Formula  Space group  System  Functional  Remark  Result
surface dissociation of OH* to H* + O* on Ir(211) precovered by oxygen (9.1 atoms nm⁻²)  -  surface cell area 1.09 nm²  harmonic transition-state theory on rev-vdW-DF2  this method missed its lab check on clean surfaces' barriers; the layer rearranges into a lower form than its reference; the layer rearranges into a higher form than its reference, and a lower one may exist; the layer has a lower arrangement that the search missed; the search may have missed a lower arrangement of the layer  lg(k<sub>rev</sub>/s⁻¹) at 300 °C, site-normalised, unit coverages 8.5
hafnium oxide  #29  pair made of a Mg-for-Hf substitution and a Ta-for-Hf substitution, charge -2, spin 1/2, about C1 symmetry, nucleus: Hf with 7 O at 2.04 to 2.23 Å, 3.45 Å from the atom with the most spin  HSE06  hardly checked against measurements for such a metal; the electron may be partly the host's own; the isotropic part lacks core polarization  ¹⁷⁷Hf A-tensor eigenvalue of smallest magnitude 20.4 MHz; ¹⁷⁷Hf principal hyperfine coupling constant (middle by magnitude) 21.6 MHz; ¹⁷⁷Hf HFC principal value A<sub>ii</sub> (greatest in magnitude) 21.9 MHz
aqueous-phase hydrolysis of the Si-O linkage by water in the Si(OH)F<sub>2</sub>-OSiH<sub>3</sub> cluster representing SiO<sub>2</sub>  -  extra explicit H2O: 4, medium: pure water, mechanism: associative  r2SCAN-D4/SMD//B3LYP-D4  this method missed its lab check; in ωB97M-V/SMD it lies below a neighboring minimum, so is no barrier from that side  ΔG(isolated reactants → Si–O cleavage TS4) at 25 °C 33.9 kJ/mol
zinc-blende Si<sub>0.5</sub>Ge<sub>0.5</sub>  -  Zn-for-Si substitution, ordered alloy, spin-1 center in the 0 charge state, nearly C_3v symmetric  HSE06  probably depends on the cell's size  integrated spin density summed over all Ge sites 1.14 electrons; integrated spin density summed over all Si sites 0.69 electrons; integrated spin density summed over all Zn sites 0.17 electrons
MoI<sub>4</sub> + SiCl<sub>2</sub> → Mo(SiCl<sub>2</sub>I)I<sub>3</sub> (insertion, gas phase)  -  -  ωB97X-D3(BJ)  the bond is only partly broken in the product  Hirshfeld partial charge on Mo in the reaction product 0.26 e; Hirshfeld partial charge on Si in the reaction product 0.17 e
amorphous In-Ga oxide (In:Ga = 1:5)  -  In atom (bonded to 5 O and 1 H; to 6 O without the defect; 1.86 Å from the defect) at an O vacancy holding one H (charge -1; as H on metal; the missing O was bonded to 1 In and 2 Ga; nearest metals Ga at 1.3 Å, Ga at 1.8 Å, In at 2.4 Å, Ga at 3.1 Å and Ga at 3.6 Å)  LAK on r2SCAN geometries  such values missed their lab check, which had only other elements; a learned potential made the glass; the structure isn't a minimum in HSE06; it may ionize in a larger cell; metals trap two of the electrons, and in HSE06 such forms are almost never as stable as charge +1; the sign means little, as η is near 1  C_Q(¹¹⁵In) -210 MHz
interstitial O near the interface of HfO2/SiO2 on Si0.75Ge0.25(001) strained to Si  -  0.0 Å into the Si0.75Ge0.25 from interface 1, the upper (001) face of Si0.75Ge0.25 against SiO2, bonded to 2 Si at charge 0, bonded to 2 Si at charge -2  HSE06  one site in one model; its rebonding leaves an atom further out short of a bond; the defect moves or rebonds away from this site; not converged with the cell's size; this method missed its lab check  effective U for charge state -1 -2.00 eV
CHCCH* → CHC* + CH* on Hf/N-terminated HfN(100)  -  -  harmonic transition-state theory on optB88-vdW//rev-vdW-DF2  the same calculation in rev-vdW-DF2 missed its lab check on barriers; the saddle is mainly another motion than the bond's breaking  log10(k<sub>1</sub>/s⁻¹), forward step, T = 200 °C -10.6; log10(k<sub>1</sub>/s⁻¹), forward step, T = 300 °C -6.5; log10(k<sub>1</sub>/s⁻¹), forward step, T = 400 °C -3.6; lg(k<sub>rev</sub>/s⁻¹) at 300 °C, site-normalised, unit coverages 5.5
reaction Hf(CH3)2Cp2(g) + SiH4(g) → HfSi(s) + 2 CpH(g) + 1/2 C2H4(g) + H2(g) + CH4(g)  -  -  r2SCAN+rVV10//rev-vdW-DF2  this method missed its lab check, putting depositions too far uphill  ΔE<sub>elec</sub> of reaction 0.69 eV; Gibbs reaction energy at 200 °C, all gases at 1 bar each -0.86 eV; Gibbs reaction energy at 300 °C, all gases at 1 bar each -1.19 eV; Gibbs reaction energy at 400 °C, all gases at 1 bar each -1.51 eV
interstitial Sc atom in organosilicate glass (SiCOH) with CH3:Si = 1:1  -  charge state 0, averaged over the lowest-energy site in each cell  HSE06 on r2SCAN geometries  not checked against measurements; the glass is a bond-switching model  E<sub>sol</sub> (ref. free Sc atom) -2.02 eV
Al(C<sub>2</sub>H<sub>5</sub>)I adsorbed on θ-CuAl<sub>2</sub>(101) (Al/Cu-terminated)  -  -  RPBE//rev-vdW-DF2  the same calculation in rev-vdW-DF2 missed its lab check  reaction energy to form it from solid aluminum and gaseous CH<sub>4</sub>, HI and H<sub>2</sub> 0.16 eV
amorphous Ga-Zn-O with Ga:Zn = 1:1  -  O atom (bonded to 1 Ga and 3 Zn at 1.85 to 2.11 Å), quenched, defect-free, sample ID 6  HSE06 on r2SCAN geometries  such values missed their lab check; a learned potential made the glass  C_Q(¹⁷O) 3.09 MHz